Calculated properties

Task: estimate the RPBE at r2SCAN's lattice result for the S$_{\mathrm{As}}$–Sn$_{\mathrm{Ga}}$ complex in zinc-blende GaAs [F-43m, cubic] (charge 0, C3v symmetry, local vibrational mode: the only one, 2-fold degenerate) (remark: the structure may be metastable in r2SCAN).
Answer: harmonic mode frequency ω (64-site supercell, Brillouin zone sampled at one point) 313 1/cm

Q: What does rev-vdW-DF2//r2SCAN+rVV10 give for the etch step *LaBr2 + HBr(g) → *LaBr2-Br + H (on 1 O), where Br is shared with La (HBr splitting its H-Br bond; once the site has reacted with 2 HBr) on bare hexagonal La2O3(0001) (1.20 nm² cell) (remark: not checked against measurements)?
A: The adsorption energy E$_{ads}$ before reaction (negative = exothermic) is -0.33 eV and the energy of reaction (infinitely separated reactants to product) is -2.03 eV.

Q: What does RPBE + transition-state theory with r2SCAN vibrations give for the Mo adatom on Si-terminated C11b MoSi2(101) (ideal cut, lowest-energy termination) (remark: the same calculation in r2SCAN missed its lab check on pure metals' adatoms; this ideal face wouldn't be stable in equilibrium)?
A: The log10 of the defect diffusivity along [010] in cm²/s at 300 °C is -9.8.

Q: What does r2SCAN+rVV10 give for one Cs atom on free-standing monolayer 1H-MoSe2 with a vacancy of one Mo and all its six Se neighbours (where it lands, in a periodic sheet of 74 atoms)?
A: The top filled electronic level, measured from the vacuum level on the side where the atom sits is -4.92 eV and the lowest unoccupied level relative to vacuum on the atom side is -4.67 eV.

Task: estimate the DFT (PBEsol) result for substitutional Mn on Al sites at the RhAl(110)/O-terminated α-quartz SiO$_{2}$(0001) coincidence interface (one impurity atom per 1.25 nm², near-coincidence match of 10:6 surface cells, in-plane rotation 0°, misfit accommodated by straining SiO$_{2}$ 0.9% and -1.1%) (remark: not checked against measurements; an idealized interface, with no sites tried inside the SiO2; the partner has distorted).
Answer: solute segregation energy to the energetically preferred site from a substitutional site in bulk RhAl (negative if bound) 0.46 eV

Task: estimate the r2SCAN meta-GGA result for an O atom (bonded to 1 In and 2 Ga; 2.71 Å from the defect) at an O vacancy holding one H (charge +1; as H on metal; the missing O was bonded to 1 In and 2 Ga; nearest metals In at 1.6 Å, Ga at 1.9 Å, Ga at 3.2 Å, In at 3.2 Å and Ga at 3.3 Å) in a-In-Ga-O (cation ratio In:Ga = 2:1) (remark: such values missed their lab check; a learned potential made the glass; includes a lasting rearrangement of the glass).
Answer: ¹⁷O C_Q 5.25 MHz and quadrupolar asymmetry parameter η$_{Q}$ 0.73

Task: estimate the HSE06-D3(BJ)//r2SCAN+rVV10 result for the reaction O-H* + InMe3 → O-InMe2* + CH4 (first ligand exchange) on dried amorphous SiO2, with strained, exposed Si and 1.4 free OH per nm² (simulation cell of area 1.45 nm²) (remark: r2SCAN+rVV10 missed its lab check on barriers; one patch of a glass that a learned potential made).
Answer: energy of the transition state with respect to the infinitely separated reactants -0.37 eV and transition-state energy relative to the adsorbed products 1.47 eV

Task: estimate the B2GP-PLYP-D3(BJ)//ωB97X-D3(BJ) result for the gas-phase dissociation SbCl3(NMe3) → SbCl3 + NMe3 (remark: not checked against measurements).
Answer: bond dissociation energy D_0 0.69 eV

Task: estimate the r2SCAN+rVV10//rev-vdW-DF2 result for Si$_{2}$H$_{6}$* → 2 SiH$_{3}$* on acac-precovered Ru(0001) (2.5 acac/nm²) (1.59 nm² cell, acac: acetylacetonate) (remark: the same calculation in rev-vdW-DF2 missed its lab check on clean surfaces' barriers).
Answer: E$_{a}$,rev (from separately adsorbed products) 0.89 eV

Task: estimate the DD-r2SCAN result for the Ca$_{\mathrm{Y}}$ defect in bixbyite Y$_{2}$O$_{3}$ (Y sublattice position coordinated by 6 O atoms, mean separation 2.28 Å, total spin magnetization 2 μB (charge state +1), 1 μB (charge state 0)) (remark: the same atoms are lower as another defect).
Answer: generalized coordinate change ΔQ, charge states +1/0 2.84 amu^½ Å and max. atomic displacement, +1/0 0.16 Å

Task: estimate the r2SCAN-D4/SMD//B3LYP-D4 result for the formation of SiH$_{3}$(NH$_{2}$) and SiCl(OH)$_{2}$(OOH) from H$_{2}$O$_{2}$ and SiCl(OH)$_{2}$(NHSiH$_{3}$) in aqueous solution (undissociated solutes at 1 mol L⁻¹ in pure water, no explicit solvent molecules) (remark: checked against only a few measurements).
Answer: ΔG at 25 °C -10.8 kJ mol⁻¹

Q: What does r2SCAN molecular dynamics give for the recoil ejection of SiF from the surface of hydrogen-terminated silicon (110) surface (one H per topmost atom) after replacing 9.6 hydrogen atoms per square nanometer with fluorine (SiF group with 3 Si–Si bonds to the solid and its Si at 1.34 Å below the outermost atom, launched as a whole with 8.71 eV along the outward normal, 1.25 nm² surface cell, T = 0 K, single trajectory)?
A: The ΔE$_{pot}$ at 109.71 fs is 7.10 eV and the ΔE$_{pot}$ at 142.41 fs is 6.90 eV.